Relaxed structures from a DFT study of O on As's site next to a vacancy of As in GaAs (F-43m)

They can include metastable forms and reference structures, such as a clean host or a free molecule. Learned potentials proposed many of the starting structures, and made any amorphous part.

A periodic cell (As106Ga108O, charge +2), relaxed in HSE06:
215
Lattice="0 0 -17.0037 17.0042 0 0 0 -17.0043 0" pbc="T T T"
Ga 5.698 -16.979 -16.974
Ga 11.339 -16.989 -16.994
Ga 14.185 -14.176 -16.997
Ga 0.011 -11.334 -16.996
Ga 8.537 -2.812 -16.967
Ga 14.14 -2.823 -16.986
Ga 0.047 -0.048 -16.992
As 4.246 -6.972 -15.695
As 1.525 -4.267 -15.688
As 1.436 -15.598 -15.596
As 7.101 -15.561 -15.571
As 12.765 -15.585 -15.581
As 15.597 -12.753 -15.584
As 4.248 -12.745 -15.596
As 9.918 -12.741 -15.586
As 1.43 -9.866 -15.633
As 7.07 -9.902 -15.602
As 12.75 -9.912 -15.588
As 9.905 -7.076 -15.596
As 15.6 -7.077 -15.603
As 12.746 -4.259 -15.581
As 7.092 -4.209 -15.58
As 4.302 -1.427 -15.589
As 9.945 -1.399 -15.563
As 15.602 -1.435 -15.594
Ga 8.514 -16.988 -14.158
Ga 0.002 -14.181 -14.174
Ga 5.668 -14.152 -14.169
Ga 11.34 -14.162 -14.168
Ga 2.833 -11.304 -14.203
Ga 8.496 -11.32 -14.176
Ga 14.168 -11.335 -14.172
Ga 0.005 -8.499 -14.182
Ga 11.327 -8.497 -14.176
Ga 5.66 -8.438 -14.239
Ga 2.838 -5.676 -14.175
Ga 8.5 -5.666 -14.172
Ga 14.183 -5.668 -14.176
Ga 0.067 -2.849 -14.233
Ga 11.347 -2.832 -14.152
Ga 2.84 -0.021 -14.185
Ga 14.181 -0.004 -14.166
Ga 5.704 -2.812 -14.134
As 4.258 -15.597 -12.773
As 12.756 -12.751 -12.752
As 1.426 -12.743 -12.782
As 7.086 -12.741 -12.754
As 4.257 -9.882 -12.798
As 9.916 -9.913 -12.756
As 15.589 -9.913 -12.764
As 1.421 -7.086 -12.762
As 7.076 -7.076 -12.767
As 12.753 -7.078 -12.762
As 4.259 -4.25 -12.764
As 15.625 -4.248 -12.792
As 1.428 -1.43 -12.768
As 9.93 -15.579 -12.742
As 15.597 -15.597 -12.749
As 9.927 -4.253 -12.745
As 7.109 -1.399 -12.727
As 12.771 -1.423 -12.741
Ga 2.841 -14.169 -11.363
Ga 5.665 -11.314 -11.355
Ga 17.002 -11.343 -11.354
Ga 2.837 -8.506 -11.351
Ga 0 -5.674 -11.353
Ga 5.678 -16.989 -11.333
Ga 8.504 -14.162 -11.333
Ga 14.171 -14.177 -11.339
Ga 11.332 -11.335 -11.34
Ga 8.496 -8.497 -11.345
Ga 14.162 -8.502 -11.346
Ga 5.665 -5.667 -11.343
Ga 11.356 -5.667 -11.316
Ga 2.846 -2.839 -11.349
Ga 8.52 -2.832 -11.325
Ga 14.196 -2.848 -11.339
Ga 0.007 -0.02 -11.339
Ga 11.344 -0.003 -11.328
As 1.417 -15.584 -9.938
As 7.091 -15.585 -9.907
As 12.76 -15.593 -9.913
As 4.259 -12.763 -9.935
As 9.92 -12.751 -9.916
As 15.586 -12.757 -9.929
As 1.421 -9.93 -9.937
As 7.083 -9.912 -9.923
As 12.748 -9.917 -9.924
As 4.253 -7.093 -9.927
As 9.91 -7.078 -9.919
As 15.588 -7.084 -9.929
As 1.419 -4.254 -9.938
As 7.091 -4.259 -9.926
As 12.79 -4.258 -9.882
As 4.252 -1.414 -9.93
As 9.931 -1.423 -9.901
As 15.602 -1.436 -9.903
Ga 2.856 -16.977 -8.528
Ga 5.675 -14.176 -8.488
Ga 11.334 -14.177 -8.502
Ga 17.002 -14.174 -8.513
Ga 2.831 -11.357 -8.524
Ga 8.5 -11.335 -8.504
Ga 14.158 -11.347 -8.514
Ga 5.668 -8.503 -8.501
Ga 11.326 -8.502 -8.51
Ga 16.98 -8.53 -8.531
Ga 2.804 -5.696 -8.538
Ga 8.496 -5.668 -8.489
Ga 14.221 -5.683 -8.451
Ga 0.009 -2.873 -8.499
Ga 5.686 -2.823 -8.533
Ga 11.333 -2.848 -8.476
Ga 8.506 -0.004 -8.491
Ga 14.171 -0.015 -8.501
As 4.26 -15.617 -7.051
As 9.923 -15.597 -7.076
As 15.583 -15.591 -7.089
As 1.415 -12.763 -7.095
As 7.088 -12.753 -7.075
As 12.743 -12.757 -7.086
As 4.265 -9.956 -7.111
As 9.908 -9.913 -7.083
As 15.576 -9.937 -7.096
As 1.422 -7.133 -7.114
As 7.069 -7.077 -7.072
As 12.743 -7.084 -7.085
As 4.263 -4.295 -7.123
As 1.396 -1.393 -7.096
As 7.078 -1.435 -7.07
As 12.769 -1.436 -7.07
As 15.694 -4.285 -6.979
As 9.88 -4.248 -7.047
Ga 3.09 -2.603 -5.896
Ga 0.014 -16.959 -5.654
Ga 2.846 -14.16 -5.676
Ga 8.499 -14.181 -5.666
Ga 14.16 -14.174 -5.67
Ga 16.995 -11.353 -5.677
Ga 5.676 -11.334 -5.657
Ga 11.318 -11.343 -5.67
Ga 2.85 -8.558 -5.712
Ga 8.49 -8.499 -5.663
Ga 14.141 -8.53 -5.692
Ga 11.319 -5.674 -5.668
Ga 14.173 -2.873 -5.659
Ga 11.333 -0.02 -5.661
Ga 0.107 -5.764 -5.561
Ga 5.647 -5.683 -5.64
Ga 8.439 -2.848 -5.601
Ga 5.681 -0.047 -5.621
As 12.735 -15.584 -4.251
As 4.252 -12.751 -4.25
As 15.577 -12.763 -4.253
As 1.4 -9.928 -4.268
As 4.137 -7.028 -4.268
As 15.577 -1.393 -4.272
As 1.423 -15.562 -4.245
As 7.076 -15.598 -4.232
As 9.89 -12.743 -4.242
As 7.039 -9.866 -4.238
As 12.735 -9.93 -4.247
As 9.91 -7.086 -4.247
As 15.558 -7.133 -4.246
As 12.734 -4.254 -4.249
As 9.904 -1.43 -4.24
As 6.984 -4.267 -4.143
As 4.264 -1.523 -4.091
Ga 2.003 -5.882 -3.665
Ga 14.134 -5.696 -2.864
Ga 2.824 -16.979 -2.844
Ga 14.145 -16.977 -2.812
Ga 5.659 -14.167 -2.827
Ga 11.309 -14.169 -2.827
Ga 16.996 -14.16 -2.822
Ga 14.148 -11.357 -2.837
Ga 2.819 -11.338 -2.849
Ga 8.469 -11.304 -2.835
Ga 16.96 -8.558 -2.818
Ga 11.321 -8.506 -2.831
Ga 5.591 -8.439 -2.825
Ga 8.497 -5.676 -2.83
Ga 11.323 -2.839 -2.822
Ga 8.488 -0.021 -2.828
Ga 16.776 -2.603 -2.578
Ga 5.585 -2.997 -2.508
As 1.4 -7.028 -1.531
As 4.258 -15.599 -1.41
As 9.899 -15.597 -1.41
As 15.621 -15.617 -1.408
As 1.418 -12.751 -1.417
As 12.737 -12.763 -1.409
As 7.076 -12.744 -1.42
As 15.561 -9.956 -1.403
As 4.233 -9.916 -1.436
As 9.874 -9.882 -1.411
As 12.745 -7.093 -1.415
As 6.977 -6.972 -1.422
As 15.549 -4.295 -1.405
As 9.908 -4.25 -1.41
As 1.577 -1.523 -1.404
As 7.083 -1.427 -1.366
As 12.742 -1.414 -1.416
O 4.584 -3.947 -1.085
Ga 2.843 -8.439 -0.077
Ga 5.569 -5.388 -0.1
Ga 3.161 -2.997 -0.084
Ga 2.841 -14.167 -0.009
Ga 8.503 -14.152 0
Ga 5.659 -11.325 -0.009
Ga 11.317 -11.314 -0.003
Ga 14.171 -8.503 0
Ga 8.433 -8.438 -0.008
Ga 0.028 -5.683 -0.021
Ga 11.329 -5.667 -0.004

A periodic cell (As106Ga108O, charge +2), relaxed in HSE06:
215
Lattice="0 0 -17.0037 17.0042 0 0 0 -17.0043 0" pbc="T T T"
Ga 8.527 -14.201 -16.982
Ga 11.349 -11.347 -16.996
Ga 8.556 -8.488 -16.958
Ga 14.157 -8.491 -16.998
Ga 2.597 -8.244 -16.776
As 4.28 -12.648 -15.695
As 1.434 -15.571 -15.604
As 7.082 -15.598 -15.589
As 12.754 -15.597 -15.589
As 9.934 -12.765 -15.578
As 15.589 -12.757 -15.586
As 1.393 -9.943 -15.579
As 7.13 -9.916 -15.56
As 12.76 -9.921 -15.58
As 9.954 -7.071 -15.562
As 15.615 -7.077 -15.623
As 1.431 -4.259 -15.604
As 7.075 -4.267 -15.601
As 12.751 -4.248 -15.598
As 4.245 -1.457 -15.625
As 9.911 -1.428 -15.591
As 15.595 -1.412 -15.599
As 4.292 -7.076 -15.549
Ga 0.013 -14.169 -14.174
Ga 11.345 -14.183 -14.16
Ga 5.679 -14.121 -14.222
Ga 2.873 -11.328 -14.173
Ga 14.171 -11.34 -14.162
Ga 8.5 -5.669 -14.172
Ga 14.173 -5.663 -14.186
Ga 0.001 -2.83 -14.183
Ga 5.666 -2.842 -14.182
Ga 11.332 -2.837 -14.17
Ga 2.846 -0.004 -14.197
Ga 8.5 -0.01 -14.163
Ga 14.174 -0.003 -14.172
Ga 8.527 -11.36 -14.142
Ga 5.694 -8.536 -14.135
Ga 11.354 -8.508 -14.148
Ga 16.976 -8.48 -14.148
Ga 2.82 -5.65 -14.141
As 4.255 -15.551 -12.792
As 15.59 -15.58 -12.763
As 1.434 -12.739 -12.772
As 9.909 -4.253 -12.752
As 15.582 -4.245 -12.767
As 1.42 -1.405 -12.773
As 7.076 -1.426 -12.755
As 12.749 -1.416 -12.759
As 9.915 -15.593 -12.75
As 7.082 -12.754 -12.745
As 12.754 -12.754 -12.746
As 4.253 -9.918 -12.734
As 9.927 -9.916 -12.737
As 15.582 -9.919 -12.738
As 1.412 -7.084 -12.744
As 7.089 -7.084 -12.747
As 12.761 -7.078 -12.74
As 4.256 -4.247 -12.747
Ga 5.664 -16.986 -11.356
Ga 0 -16.997 -11.346
Ga 8.5 -14.179 -11.328
Ga 14.174 -14.17 -11.336
Ga 2.846 -14.145 -11.334
Ga 0.019 -11.33 -11.335
Ga 5.672 -11.339 -11.318
Ga 11.34 -11.338 -11.32
Ga 2.837 -8.492 -11.323
Ga 8.503 -8.502 -11.322
Ga 14.166 -8.495 -11.311
Ga 5.664 -5.675 -11.329
Ga 11.311 -5.672 -11.319
Ga 16.986 -5.659 -11.341
Ga 2.829 -2.817 -11.348
Ga 8.494 -2.841 -11.328
Ga 14.159 -2.833 -11.341
Ga 11.333 -0.004 -11.334
As 1.42 -15.57 -9.934
As 7.076 -15.588 -9.913
As 12.748 -15.584 -9.923
As 9.911 -12.751 -9.911
As 4.245 -12.717 -9.881
As 15.595 -12.744 -9.926
As 1.427 -9.909 -9.906
As 7.083 -9.916 -9.911
As 12.74 -9.912 -9.894
As 4.247 -7.079 -9.908
As 9.878 -7.08 -9.877
As 15.594 -7.078 -9.902
As 7.073 -4.261 -9.908
As 12.737 -4.25 -9.921
As 1.395 -4.227 -9.947
As 4.25 -1.41 -9.929
As 9.91 -1.42 -9.918
As 15.576 -1.406 -9.933
Ga 2.829 -16.994 -8.521
Ga 14.159 -17.001 -8.505
Ga 0.001 -14.16 -8.508
Ga 5.666 -14.16 -8.497
Ga 11.332 -14.173 -8.501
Ga 8.496 -11.334 -8.492
Ga 14.178 -11.334 -8.501
Ga 0.017 -8.497 -8.489
Ga 5.673 -8.502 -8.495
Ga 11.301 -8.504 -8.472
Ga 14.149 -5.669 -8.506
Ga 2.808 -5.633 -8.538
Ga 5.663 -2.838 -8.501
Ga 11.317 -2.841 -8.497
Ga 16.985 -2.822 -8.516
Ga 8.494 -0.01 -8.498
Ga 2.845 -11.271 -8.441
Ga 8.434 -5.678 -8.435
As 4.256 -15.596 -7.092
As 9.909 -15.591 -7.086
As 15.582 -15.575 -7.094
As 1.431 -12.739 -7.08
As 7.075 -12.742 -7.072
As 12.751 -12.744 -7.091
As 15.593 -9.9 -7.079
As 12.74 -7.088 -7.079
As 1.422 -7.035 -7.086
As 9.898 -4.266 -7.072
As 4.205 -4.245 -7.093
As 15.557 -4.235 -7.104
As 1.395 -1.392 -7.111
As 7.073 -1.431 -7.078
As 12.738 -1.417 -7.088
As 9.865 -9.909 -7.042
As 4.262 -9.814 -6.985
As 6.969 -7.091 -6.978
Ga 16.986 -17.002 -5.679
Ga 2.82 -14.202 -5.688
Ga 8.5 -14.171 -5.669
Ga 14.173 -14.157 -5.676
Ga 0.042 -11.289 -5.684
Ga 11.333 -11.328 -5.677
Ga 14.163 -8.495 -5.662
Ga 11.321 -5.678 -5.661
Ga 16.975 -5.639 -5.7
Ga 8.435 -2.903 -5.661
Ga 2.808 -2.8 -5.705
Ga 14.149 -2.833 -5.67
Ga 5.664 -0.009 -5.664
Ga 11.311 -0.02 -5.666
Ga 5.679 -11.312 -5.649
Ga 8.439 -8.494 -5.594
Ga 2.99 -8.178 -5.586
Ga 5.382 -5.77 -5.568
O 3.938 -6.753 -4.585
As 1.412 -15.599 -4.254
As 7.089 -15.596 -4.255
As 12.761 -15.603 -4.261
As 4.292 -12.794 -4.263
As 9.954 -12.781 -4.267
As 15.615 -12.719 -4.262
As 12.748 -9.919 -4.254
As 1.516 -9.761 -4.267
As 15.594 -7.078 -4.261
As 1.421 -4.253 -4.304
As 12.74 -4.26 -4.251
As 9.878 -1.462 -4.259
As 4.247 -1.43 -4.259
As 15.594 -1.436 -4.26
As 9.913 -7.105 -4.234
As 6.969 -4.36 -4.248
As 7.028 -9.939 -4.142
Ga 2.99 -5.752 -3.16
Ga 2.598 -11.567 -3.094
Ga 16.976 -14.195 -2.858
Ga 8.556 -11.385 -2.851
Ga 5.694 -14.208 -2.803
Ga 11.354 -14.194 -2.831
Ga 14.157 -11.345 -2.847
Ga 11.335 -8.519 -2.819
Ga 16.976 -8.512 -2.826
Ga 8.439 -5.744 -2.845
Ga 14.163 -5.677 -2.843
Ga 11.301 -2.867 -2.835
Ga 0.017 -2.849 -2.841
Ga 5.673 -2.843 -2.837
Ga 2.837 -0.015 -2.847
Ga 8.503 -0.016 -2.837
Ga 14.166 -0.027 -2.843
Ga 5.892 -9.332 -2.007
As 1.515 -7.071 -1.577
As 4.262 -4.353 -1.525
As 4.253 -15.609 -1.42
As 9.927 -15.606 -1.422
As 15.582 -15.604 -1.42
As 1.393 -12.763 -1.396
As 7.131 -12.783 -1.422
As 12.76 -12.763 -1.418
As 9.924 -9.937 -1.402
As 15.558 -9.912 -1.427
As 7.028 -7.197 -1.4
As 12.748 -7.085 -1.42
As 9.865 -4.297 -1.43
As 15.593 -4.259 -1.439
As 1.427 -1.432 -1.43
As 7.083 -1.427 -1.422
As 12.741 -1.444 -1.427
Ga 5.758 -11.23 -0.11
Ga 2.845 -2.897 -0.068
Ga 2.873 -14.17 -0.011
Ga 14.171 -14.181 0.001
Ga 16.955 -11.321 -0.017
Ga 0.041 -5.654 -0.049
Ga 5.679 -5.69 -0.026
Ga 11.333 -5.662 -0.011
Ga 8.496 -2.847 -0.005
Ga 14.178 -2.838 -0.004
Ga 0.019 -0.003 -0.009
Ga 5.672 -0.02 0.001
Ga 11.34 -0.018 0

A periodic cell (As106Ga108O, charge +1, net moment 1 μB), relaxed in HSE06:
215
Lattice="0 0 -17.0037 17.0042 0 0 0 -17.0043 0" pbc="T T T"
Ga 16.995 -16.996 -16.988
Ga 3.033 -14.386 -16.997
Ga 14.175 -14.173 -16.997
Ga 8.542 -14.121 -16.993
Ga 0.063 -11.403 -17.001
Ga 2.847 -8.504 -16.998
Ga 8.505 -8.486 -17.002
Ga 0.022 -5.657 -16.998
Ga 5.669 -5.66 -17.001
Ga 14.163 -2.823 -16.996
Ga 2.991 -2.75 -16.68
As 6.981 -15.532 -15.737
As 1.545 -15.746 -15.58
As 12.751 -15.588 -15.59
As 4.28 -12.769 -15.611
As 15.638 -12.805 -15.584
As 9.951 -12.723 -15.577
As 1.425 -9.928 -15.594
As 7.095 -9.909 -15.584
As 12.771 -9.907 -15.581
As 4.248 -7.079 -15.582
As 15.599 -7.072 -15.581
As 9.88 -7.036 -15.583
As 12.736 -4.237 -15.591
As 6.959 -4.13 -15.599
As 9.886 -1.387 -15.62
As 15.593 -1.428 -15.576
As 1.422 -4.25 -15.535
O 3.927 -1.764 -15.244
Ga 8.396 -16.99 -14.283
Ga 5.369 -2.734 -14.269
Ga 2.964 -0.323 -14.262
Ga 0.08 -14.242 -14.182
Ga 5.698 -14.16 -14.189
Ga 11.331 -14.177 -14.171
Ga 2.836 -11.352 -14.192
Ga 14.192 -11.362 -14.177
Ga 8.507 -11.33 -14.167
Ga 5.666 -8.5 -14.173
Ga 11.319 -8.48 -14.178
Ga 16.995 -8.522 -14.173
Ga 14.149 -5.67 -14.175
Ga 8.431 -5.589 -14.189
Ga 11.304 -2.814 -14.193
Ga 14.165 -0.006 -14.178
Ga 2.809 -5.708 -14.137
Ga 16.977 -2.862 -14.134
As 4.269 -15.689 -12.869
As 6.96 -1.404 -12.871
As 9.849 -15.597 -12.818
As 15.607 -15.608 -12.77
As 1.439 -12.778 -12.77
As 12.759 -12.766 -12.757
As 7.089 -12.75 -12.75
As 4.255 -9.932 -12.767
As 9.92 -9.909 -12.754
As 15.589 -9.938 -12.751
As 7.075 -7.067 -12.767
As 12.742 -7.083 -12.752
As 9.895 -4.231 -12.773
As 12.733 -1.414 -12.77
As 1.397 -7.12 -12.734
As 4.201 -4.262 -12.742
As 15.557 -4.27 -12.736
As 1.424 -1.476 -12.738
Ga 5.664 -16.999 -11.35
Ga 11.291 -16.998 -11.382
Ga 2.854 -14.244 -11.409
Ga 8.429 -2.816 -11.415
Ga 8.505 -14.17 -11.347
Ga 14.189 -14.178 -11.349
Ga 0.013 -11.357 -11.342
Ga 5.669 -11.338 -11.338
Ga 11.344 -11.334 -11.344
Ga 2.836 -8.526 -11.331
Ga 8.5 -8.485 -11.345
Ga 14.166 -8.509 -11.338
Ga 5.664 -5.666 -11.339
Ga 11.317 -5.657 -11.345
Ga 16.988 -5.687 -11.326
Ga 2.808 -2.877 -11.291
Ga 14.144 -2.833 -11.338
Ga 0.015 -0.01 -11.347
As 12.743 -15.599 -9.958
As 4.248 -12.79 -9.961
As 9.876 -1.419 -9.969
As 1.43 -15.598 -9.937
As 7.086 -15.59 -9.933
As 9.925 -12.753 -9.929
As 15.601 -12.766 -9.919
As 1.425 -9.941 -9.911
As 7.081 -9.907 -9.926
As 12.756 -9.923 -9.917
As 4.25 -7.095 -9.916
As 9.913 -7.075 -9.92
As 15.58 -7.1 -9.907
As 1.394 -4.284 -9.886
As 7.074 -4.237 -9.937
As 12.737 -4.249 -9.918
As 4.249 -1.424 -9.931
As 15.587 -1.426 -9.933
Ga 0.024 -14.178 -8.503
Ga 5.677 -14.167 -8.524
Ga 11.357 -14.166 -8.522
Ga 2.849 -11.365 -8.506
Ga 8.509 -11.322 -8.517
Ga 14.185 -11.338 -8.504
Ga 0.007 -8.515 -8.494
Ga 5.669 -8.51 -8.481
Ga 11.339 -8.495 -8.507
Ga 2.831 -5.691 -8.484
Ga 8.496 -5.652 -8.51
Ga 14.161 -5.67 -8.498
Ga 5.666 -2.829 -8.508
Ga 11.309 -2.825 -8.52
Ga 16.983 -2.847 -8.496
Ga 2.837 -0.011 -8.517
Ga 8.503 0 -8.518
Ga 14.159 -0.006 -8.522
As 4.255 -15.588 -7.111
As 9.94 -15.59 -7.112
As 15.585 -15.59 -7.101
As 1.44 -12.77 -7.066
As 12.769 -12.753 -7.089
As 7.091 -12.747 -7.104
As 4.26 -9.949 -7.055
As 9.922 -9.909 -7.088
As 15.6 -9.929 -7.075
As 1.424 -7.105 -7.059
As 7.077 -7.062 -7.079
As 12.753 -7.085 -7.078
As 4.256 -4.252 -7.086
As 15.581 -4.259 -7.066
As 9.909 -4.241 -7.083
As 1.412 -1.419 -7.097
As 7.091 -1.419 -7.093
As 12.75 -1.421 -7.088
Ga 5.692 -16.972 -5.706
Ga 11.339 -17 -5.667
Ga 2.886 -14.177 -5.659
Ga 14.186 -14.169 -5.665
Ga 8.543 -14.141 -5.713
Ga 0.021 -11.341 -5.656
Ga 11.356 -11.321 -5.678
Ga 8.505 -8.482 -5.676
Ga 14.182 -8.5 -5.665
Ga 0.005 -5.676 -5.651
Ga 11.335 -5.659 -5.668
Ga 2.822 -2.841 -5.688
Ga 8.499 -2.826 -5.654
Ga 16.984 -0.02 -5.687
Ga 5.687 -11.376 -5.629
Ga 2.849 -8.51 -5.63
Ga 5.666 -5.649 -5.641
Ga 14.171 -2.837 -5.648
As 1.403 -15.568 -4.261
As 7.15 -15.589 -4.311
As 12.764 -15.585 -4.254
As 9.942 -12.738 -4.265
As 7.088 -9.9 -4.256
As 4.293 -1.417 -4.277
As 4.307 -12.844 -4.163
As 15.61 -12.759 -4.238
As 1.447 -9.953 -4.219
As 12.767 -9.91 -4.245
As 9.915 -7.065 -4.244
As 15.6 -7.094 -4.233
As 4.248 -7.048 -4.208
As 1.434 -4.243 -4.234
As 7.068 -4.216 -4.221
As 12.746 -4.248 -4.233
As 9.919 -1.411 -4.243
As 15.616 -1.424 -4.215
Ga 2.627 -0.225 -3.019
Ga 8.545 -11.288 -2.863
Ga 0.011 -14.165 -2.792
Ga 5.821 -14.242 -2.768
Ga 11.349 -14.161 -2.838
Ga 2.865 -11.389 -2.802
Ga 14.19 -11.33 -2.83
Ga 0.024 -8.516 -2.82
Ga 5.671 -8.492 -2.826
Ga 11.354 -8.474 -2.835
Ga 14.18 -5.663 -2.829
Ga 2.847 -5.606 -2.763
Ga 8.495 -5.643 -2.825
Ga 0.047 -2.844 -2.784
Ga 5.693 -2.772 -2.773
Ga 11.318 -2.831 -2.819
Ga 8.489 -0.006 -2.83
Ga 14.169 -0.004 -2.83
As 9.914 -15.564 -1.433
As 15.588 -15.596 -1.411
As 1.539 -12.882 -1.369
As 7.152 -12.691 -1.417
As 12.769 -12.747 -1.417
As 4.26 -9.921 -1.415
As 9.943 -9.889 -1.413
As 15.629 -9.948 -1.399
As 1.432 -7.077 -1.404
As 7.084 -7.073 -1.413
As 12.75 -7.056 -1.399
As 9.834 -4.172 -1.394
As 15.597 -4.242 -1.396
As 12.747 -1.412 -1.415
As 6.876 -1.161 -1.374
As 4.264 -4.147 -1.312
As 1.514 -1.437 -1.258
Ga 5.488 -15.963 -0.75
Ga 11.326 -16.982 -0.018
Ga 5.69 -11.322 -0.003
Ga 11.361 -11.317 -0.003
Ga 14.192 -8.498 0
Ga 11.289 -5.621 -0.006
Ga 8.357 -2.685 -0.024
